DFT results

r²SCAN predicts that an O atom (bonded to 1 Ga and 2 Zn; 3.41 Å from the defect) at interstitial H (charge +1; as a hydroxyl; nearest metals Ga at 2.5 Å, Ga at 2.7 Å, In at 2.8 Å, Ga at 3.3 Å and Ga at 3.9 Å) in low-density amorphous InGaZnO4 (4.75 g/cm³) (remark: not checked against measurements; a learned potential made the glass; includes a lasting rearrangement of the glass; without the cell's charged background, about 0.2 eV higher per unit of positive charge; with the core hole its sign may differ) has an initial-state oxygen 1s core-electron binding energy minus its mean value in the film without defects of -0.12 eV and an initial-state O 1s core-level binding energy shift relative to the same atom in the defect-free structure of -0.19 eV.